Calculated properties

With HSE06, we obtain for Zn4SeTe3 [P-4m2] a computed E$_{gap}$ of 2.11 eV.
Calculations on CsGeSbBr6 [P312] with PBEsol yield a ΔE$_f$ of -1.02 eV atom⁻¹.
With LDA, we obtain for Mg2Sn2Se3Te [Cm] (-3% biaxial strain in the (100) plane, other dimensions held) a computed E$_{gap}$ of 0.16 eV.
Calculations on CSi$_3$ [No. 59] with PBEsol (remark: without LO-TO splitting) yield a highest-frequency Γ mode without LO–TO splitting of 781 cm-1.
With HSE06, we obtain for Fe3As2 [P-3m1] (on the lattice of Ru3As2) a computed E$_{gap}$ of 0.00 eV.
Calculations on In$_4$SbBi$_3$ [No. 215] with r2SCAN yield a wavenumber of the lowest-lying optical phonon at the Brillouin zone centre (negative if imaginary) of 25.69 cm-1.
Calculations on InCdMoF$_6$ [No. 149] with r²SCAN+rVV10 (remark: doubtful: it relaxed to a cell whose proportions differ from the given one's by over 8%) yield a CBM effective mass of 0.66 m0.
With PBEsol, we obtain for InY$_3$N [No. 221] (ε$_{biax}$ = +0.75% in the (001) plane) a bulk resistivity at room temperature of 23.4 μΩ cm.
Calculations on Al$_5$Nb [No. 167] with PBEsol yield a bulk resistivity at room temperature of 14.4 μΩ cm.
With N12, we obtain for ordered Sc$_{0.25}$Ga$_{0.5}$Al$_{0.25}$N [No. 25] (under uniaxial strain of +3% in the [100] direction, other dimensions fixed) an E(ε) − E(0) of 10.02 meV per atom and a uniaxial tensile stress (negative in compression) of 9.234 GPa.
Calculations on ordered Mg$_{1.5}$Zn$_{0.5}$GeO$_4$ [No. 164] with HSE06 (remark: doubtful: it includes the strain energy of another functional's geometry) yield a ΔE$_f$ of -2.19 eV atom⁻¹.
Calculations on Au2BrI [P42cm] with HSE06+D3(BJ) (remark: doubtful: it relaxed to a cell whose proportions differ from the given one's by over 8%) yield a CBM effective mass of 0.46 m0.
With PBEsol, we obtain for Cu$_3$Sc$_4$ [No. 166] (same cell size and shape as Sc$_4$Ir$_3$) a phonon-limited basal-plane resistivity at 300 K of 49.78 μΩ cm, a phonon-limited resistivity along the c axis at 300 K of 57.96 μΩ cm, an electron-phonon coupling constant λ of 0.528 and an electronic mean free path at T = 300 K of 2.707 nm.
With DSH, we obtain for IrCaRbH$_6$ [No. 216] a computed E$_{gap}$ of 6.03 eV.
With r2SCAN, we obtain for Be2Si2P3As [C2] a bulk modulus B$_0$ of 96 GPa.
With B3PW91, we obtain for HgGa4Sb4Te [R3m] (-1% uniaxial strain along [11-20]) (remark: doubtful: differences from other cells or methods may come from unequal k-meshes, smearings or other settings) a computed smallest direct gap of 0.745 eV.